DFT results

We ran PET-OMat-S (machine-learned potential) on NbMoNiAl (F-43m) (remark: without LO-TO splitting) and found that its highest zone-center phonon is 287 cm-1. We ran DFT (r2SCAN) on CuAsN2 (I-42d) (remark: without LO-TO splitting) and found that its highest zone-center phonon is 762 cm-1. When Rb2CdF2I2 (I4/mmm) is calculated with DFT-PBEsol, the bulk modulus is 17 GPa. When SnSiO4 (Pmmm) is calculated with HISS (remark: without LO-TO splitting), the highest zone-center phonon is 982 cm-1. We ran BLYP on MoAl (P4/nmm) and found that its density of states within about 0.2 eV of the Fermi level is 0.526 states/eV per atom and its mean Fermi velocity is 4.384 10⁵ m/s. When BaAs2Bi (C2/m) is calculated with DFT (r2SCAN), the shear modulus (Hill average) is 16.00 GPa, the Young's modulus (Hill average) is 41.23 GPa, the Poisson's ratio (Hill average) is 0.288, the longitudinal speed of sound in a polycrystal is 2.884 km/s and the transverse speed of sound in a polycrystal is 1.572 km/s. We ran DFT (r2SCAN) on MgZn2Te3 (Cmc21) and found that its volume is 30 Å³/atom. We ran hybrid DFT (HSE06) on Cd2SiS4 (I-42m) (+1% [100] uniaxial strain) and found that its calculated smallest direct gap is 3.616 eV.